crystal, space group, system, functional, remark, result
hcp Cd, P6₃/mmc, -, RPBE, -, in-plane ρλ product 10.41 10⁻¹⁶ Ω m²; ρ_0 × λ (∥ c) 11.79 10⁻¹⁶ Ω m²
Sc₂InGaN₄, P2/m, -, HSE06, -, calculated bandgap 2.85 eV
LaZnSbSe, P4/nmm, -, SevenNet-l3i5 (machine-learned potential), doubtful: it relaxed to a cell whose proportions differ from the given one's by over 8%, volume 25.8 Å³/atom
Ta₅MoN₆, P6̄m2, biaxially strained by +2.4% in the (0001) plane, r2SCAN, -, electronic density of states near the Fermi level (within about 0.4 eV) 0.156 states/eV per atom; strain-induced change in total energy 29.30 meV atom⁻¹; avg. in-plane stress (+ = tension) 17.54 GPa
LaAlO₃, Imma, -, MACE-MPA-0 (machine-learned potential), -, relative energy vs. the R3̄c polymorph 0.10 meV atom⁻¹
HfSeTe, P3m1, -, optB88-vdW, -, electronic density of states near the Fermi level (within about 0.2 eV) 0.169 states/eV per atom
Ru₁₁Pt, Pmm2, -, LDA (VWN), -, electronic density of states near the Fermi level (within about 0.4 eV) 0.869 states/eV per atom
MoO2, -, "sheet, +1% biaxial strain in its plane", r2SCAN, -, electron affinity χ 6.01 eV
W2MoC3, P-6m2, +2% uniaxial strain along [11-20], PET-OMat-S (machine-learned potential), -, strain-induced change in total energy 7.121 meV atom⁻¹; uniaxial tensile stress (negative in compression) 10.89 GPa
LaN3O6, R3m, "-3.6% biaxial strain in the (0001) plane, other dimensions held", PBEsol, -, direction-averaged hole mass m_h (harmonic mean) 2.008 mₑ; strain-induced change in total energy 11.92 meV atom⁻¹; avg. in-plane stress (+ = tension) -3.557 GPa
WVO4, Cmmm, -, r2SCAN+rVV10, -, magnetic moment 0.37 μB/atom
WTiSi₄, Cmme, -, PET-OMAD-S (machine-learned potential), -, ΔH_f -0.48 eV atom⁻¹
Sn₂GeSi, Pmm2, -, PW91, doubtful, electronic density of states near the Fermi level (within about 0.2 eV) 0.078 states/eV per atom
K₄NiCr₂O₆, C2/m, -, PBE+U, -, ΔH_f -1.64 eV atom⁻¹
Al2AsN, P4/mmm, -1.5% uniaxial strain along [100], LDA, -, lattice parameter c 4.710 Å; mass per unit volume 4.480 g/cm3; average nearest-neighbor distance 2.355 Å; shortest N nearest-neighbour distance 2.355 Å; maximum distance from N to its first-shell neighbors 2.372 Å; avg. transverse strain ε_T 0.436 %
Al2PSb, R3m, -, LDA, -, lowest ω_opt(Γ) (< 0 if imaginary) 70.85 1/cm
PtCoNi₂Ge₂Si₂, Pm, -, PBE, -, volume 13.7 Å³/atom
GaAlNAs, Pmm2, -, LDA, -, volume 15.7 Å³/atom
HfTi4N5, R-3m, "+1.5% uniaxial strain along [11-20], other dimensions held", SevenNet-l3i5 (machine-learned potential), -, strain-induced change in total energy 3.015 meV atom⁻¹; uniaxial tensile stress (negative in compression) 6.337 GPa
PbSrZr₂O₆, Amm2, -, r2SCAN, doubtful, direction-averaged hole mass m_h (harmonic mean) 1.511 mₑ
PtBi₄, P4/nbm, "[110], [001] shear strain component = +5.4%", PBE, -, average nearest-neighbor distance 2.946 Å; shortest Pt nearest-neighbour distance 2.938 Å; maximum distance from Pt to its first-shell neighbors 2.978 Å
MoReS2Se2, P3m1, -, PBE, -, electronic density of states near the Fermi level (within about 0.4 eV) 0.424 states/eV per atom
GaAl₄P₅, R3m, -, PET-OMat-S (machine-learned potential), -, elastic constant C44 42.79 GPa; ν_H 0.251; empirically estimated Vickers hardness 7.252 GPa; polycrystalline longitudinal sound velocity 7.394 km s⁻¹; polycrystalline transverse sound velocity 4.262 km s⁻¹; Debye characteristic temperature from elastic data 511.6 K
ScAlN2, R-3m, -, HSEsol+SOC, -, calculated bandgap 1.87 eV